First-principles data

At the DFT (r2SCAN) level, Y2TiPd9 intermetallic (space group P4/mmm, #123) shows an Y 4d partial density of states at the Fermi level per eV per Y atom of 0.34, a Ti 3d partial density of states at the Fermi level per eV per Ti atom of 0.82 and a Pd 4d partial density of states at the Fermi level per eV per Pd atom of 0.11.
At the DFT (r2SCAN) level, Ti6AlC4 (titanium aluminum carbide) (space group Cmcm, #63) shows a Ti 3d partial density of states at the Fermi level per eV per Ti atom of 0.64, an Al 3p partial density of states at the Fermi level per eV per Al atom of 0.17 and a C 2p partial density of states at the Fermi level per eV per C atom of 0.077.